DFT results

clean Ru(0001) surface, reaction Hf(NMe2)4 → Hf(NMe2)3* + NMe2* (Hf(NMe2)4 = tetrakis(dimethylamido)hafnium) at a full inhibitor layer of CF3C2H4SH (bound by CF3C2H4SH → C3H4SF3* + ½ H2; 5.7 per nm²), less one molecule per cell,, at a gas pressure of 10 Pa, in a 1.57 nm² simulation cell | transition-state theory on r2SCAN+rVV10 (remark: not checked against measurements; a surface atom is drawn up, over an unknown barrier; from a constrained structure, not a true saddle; the reference layer relaxed to a lower form; with estimated vibrations) | base-10 logarithm of the Arrhenius A factor for reaction from the adsorbed precursor state in s⁻¹ at 250 °C 8.6 | log10 k_fwd (k_fwd in s⁻¹, adsorbed reactant) at 250 °C -48.8
HfO2(-111) (monoclinic, hydroxylated, terminal OH 2.3/nm², bridging OH 2.3/nm²), tetrakis(ethylmethylamido)hafnium adsorbed, A = 1.31 nm² per cell | ωB97M-V//r2SCAN+rVV10 (remark: not checked against measurements) | energy change on adsorption of the intact molecule (negative if bound) -2.77 eV
amorphous Si3N4, surface groups: 4.3 NH2/nm² + 4.3 NH/nm², bis(ethylcyclopentadienyl)ruthenium adsorbed on a full inhibitor layer of octylphosphonic acid (bound by OctPO3H2 + NH2* → PC8H18O3* + NH3; 4.3 per nm²), A = 1.16 nm² per cell | r2SCAN+rVV10 (remark: not checked against measurements; one patch of a glass that a learned potential made; the slab has a lower form) | energy change on adsorption of the intact molecule (negative if bound) -0.62 eV
bare W(110), triisobutylaluminium adsorbed on a full inhibitor layer of butanethiol (bound by BuSH → C4H9S* + ½ H2; 6.1 per nm²), less one molecule per cell,, 1.48 nm² cell | rev-vdW-DF2//r2SCAN+rVV10 (remark: not checked against measurements; the reference layer relaxed to a lower form) | energy change on adsorption of the intact molecule (negative if bound) -0.65 eV
a-SiO2 slab with 4.1 surface OH per nm², reaction [C4H9O3P]H* + Ru(EtCp)(dmpd) → [C4H9O3P]Ru(EtCp)* + Hdmpd (Ru(EtCp)(dmpd) = (2,4-dimethylpentadienyl)(ethylcyclopentadienyl)ruthenium) at a full inhibitor layer of butylphosphonic acid (bound by BuPO3H2 + OH* → PC4H10O3* + H2O; 3.4 per nm²), at a gas pressure of 10 Pa, in a 1.45 nm² simulation cell | transition-state theory on ωB97M-V//r2SCAN+rVV10 (remark: not checked against measurements; a higher saddle may lie on the way; an unconfirmed saddle; one patch of a glass that a learned potential made; the slab has a lower form; with estimated vibrations) | log10 of the reactive sticking coefficient at 250 °C -12.0
bare TiN(100), reaction AlH3(NMe3) → AlH3* + NMe3* (AlH3(NMe3) = trihydrido(trimethylamine)aluminium) at a full inhibitor layer of butanethiol (bound by BuSH → C4H9S* + ½ H2; 5.6 per nm²), 1.78 nm² cell, gas at 10 Pa | transition-state theory on rev-vdW-DF2//r2SCAN+rVV10 (remark: not checked against measurements; from a constrained structure, not a true saddle; the final products' energy is unknown; the inhibitors move aside, over an unknown barrier; the reference layer relaxed to a lower form; with estimated vibrations) | log10 of the net turnover frequency in s⁻¹ at 150 °C, neglecting competing reactions -54.9 | log10 of the net turnover frequency in s⁻¹ at 250 °C, neglecting competing reactions -44.4 | log10 of the net turnover frequency in s⁻¹ at 350 °C, neglecting competing reactions -37.2
a-Al2O3 with 7.2 F/nm², reaction Ru(PhEt)(Et-chd) → Ru(PhEt)* + Et-chd (Ru(PhEt)(Et-chd) = (1-ethyl-1,4-cyclohexadiene)(ethylbenzene)ruthenium), A = 1.11 nm² per cell | r2SCAN+rVV10 (remark: this method missed its lab check on barriers; a higher saddle may lie on the way; a lower path may exist; crowded by its periodic images; one patch of a glass that a learned potential made; the saddle may be that of another motion; the slab has a lower form) | ΔE‡ (from the adsorbed state) 2.31 eV | transition-state level, with the zero of energy at the separated reactants 0.85 eV
clean Cu(111) surface, reaction Mo(C6H6)2 → Mo(C6H6)* + C6H6*, at a gas pressure of 10 Pa, in a 0.88 nm² simulation cell | transition-state theory on optB88-vdW//r2SCAN+rVV10 (remark: r2SCAN+rVV10 missed its lab check on sticking probabilities; a by-product's leaving isn't counted; a lower path may exist; a structure isn't fully relaxed; crowded by its periodic images; the product can fall back, so it assumes a further step that takes 1 s; with estimated vibrations) | log10 of the net turnover frequency in s⁻¹ at 150 °C, neglecting competing reactions -8.2 | log10 of the net turnover frequency in s⁻¹ at 250 °C, neglecting competing reactions -6.3 | log10 of the net turnover frequency in s⁻¹ at 350 °C, neglecting competing reactions -5.1 | log10 of the net turnover frequency in s⁻¹ at 450 °C, neglecting competing reactions -4.3